DFT results

- monoclinic BiSbS4 in Cm: HSE06+D3 average nearest-neighbor distance around Bi (CN = 5) 2.765 Å, average nearest-neighbor distance around Sb (CN = 5) 2.690 Å
- monoclinic ScBiSb2S6 in Cm: rev-vdW-DF2 average nearest-neighbor distance around Bi (CN = 5) 2.787 Å, average nearest-neighbor distance around Sc (CN = 5) 2.661 Å